DFT results

HSE06 predicts that TaCrMo4C4 (P2/m) (remark: doubtful) has a mixing enthalpy with respect to R-3m TaMo<sub>2</sub>C<sub>2</sub> and R-3m CrMo<sub>2</sub>C<sub>2</sub> of 16.39 meV per atom.